[LAK on r2SCAN geometries] β-Ga₂O₃:Ta (C2/m) with [Ta] = 1.6×10²¹ cm⁻³ (4.17% of the Ga sites), periodic neutral impurity centers, 6 O in the first coordination shell, pristine r2SCAN lattice vectors, non-SOC calculation (remark: not checked against measurements): mean energy of the lowest majority-spin Ta d level in the conduction band (above the valence band edge) = 3.41 eV, bottom of the lowest majority-spin Ta d level in the conduction band (above the valence band edge) = 3.31 eV, top of the lowest majority-spin Ta d level in the conduction band (above the valence band edge) = 3.46 eV, electron occupancy of the lowest spin-up (majority) Ta d level in the conduction band = 100 %, share on Ta of the lowest majority-spin Ta d level in the conduction band = 77 %
[r²SCAN] InGaZnO₄:Ta (R3m, 25% substitution on the Zn site, [Ta] = 3.1×10²¹ cm⁻³), layered Ga/Zn ordering, periodically repeated neutral impurities of C_s symmetry, r2SCAN lattice of the pure host crystal, spin-orbit coupling not included (remark: not checked against measurements; another form is close in energy, and other methods may prefer it; the valence band edge is ill-defined): mean energy of the lowest majority-spin Ta d level in the conduction band (above the valence band edge) = 3.31 eV, bottom of the lowest majority-spin Ta d level in the conduction band (above the valence band edge) = 3.14 eV, top of the lowest majority-spin Ta d level in the conduction band (above the valence band edge) = 3.49 eV, electron occupancy of the lowest spin-up (majority) Ta d level in the conduction band = 100 %, share on Ta of the lowest majority-spin Ta d level in the conduction band = 70 %